Simulation summary

When an O atom (bonded to 3 Ga at 1.81 to 1.98 Å) (the lower in coupling of 2 such) in amorphous In-Ga oxide (In:Ga = 1:5) (defect-free, quenched sample 2) is calculated with DFT-r2SCAN (remark: such values missed their lab check; a learned potential made the glass; the sign means little, as η is near 1), the ¹⁷O quadrupole coupling constant (C_Q) is -3.83 MHz and the asymmetry parameter η of the electric field gradient tensor is 0.90.

When the reaction SiHCl3(g) → SiHCl2* + Cl* (dissociative adsorption) at the two atoms of one dimer (bare Si and bare Si) on hydrogen-covered Si0.75Ge0.25 (001) surface with 2×1 periodicity, apart from the reaction site, with in-plane lattice constrained to silicon (ε = −1.0%) (A = 2.36 nm² per surface cell) is calculated with rev-vdW-DF2//r2SCAN+rVV10 (remark: not checked against measurements; one random arrangement of the alloy), the adsorption energy before reaction (negative if bound) is -0.35 eV and the E_rxn (product vs. separated reactants) is -2.22 eV.